Calculated properties

With PBEsol + transition-state theory with r2SCAN vibrations, we obtain for V_Pt on the Si-terminated I4/mmm Pt2Si(110) surface (unreconstructed, termination with the lowest surface energy) (remark: the same calculation in r2SCAN missed its lab check on pure metals' adatoms; may not be converged with the cell's size) a log₁₀(D⊥ / cm² s⁻¹) of the defect at 300 °C, perpendicular to [-110] of -13.5, a decimal logarithm of the thickness-weighted surface mass diffusivity δD in cm³/s at 100 °C, across [-110], in the stoichiometric crystal of -35.5, a decimal logarithm of the thickness-weighted surface mass diffusivity δD in cm³/s at 300 °C, across [-110], in the stoichiometric crystal of -26.6 and a decimal logarithm of the thickness-weighted surface mass diffusivity δD in cm³/s at 400 °C, across [-110], in the stoichiometric crystal of -24.2.
With r2SCAN + transition-state theory with r2SCAN vibrations, we obtain for V_Ni-V_Si divacancy in nickel disilicide (NiSi2) (space group Fm-3m) (remark: this method missed its lab check on diffusion in compounds; an unusually large prefactor, for which the harmonic approximation is untested) a log10 of the defect diffusion coefficient in cm²/s at 300 °C of -16.2.